Calculated properties

Formula	Symmetry	Theory	Energy of formation [eV/atom]
tetragonal Cs8K2Cu2O4TeS	I4/mmm	DFT (r2SCAN)	-1.18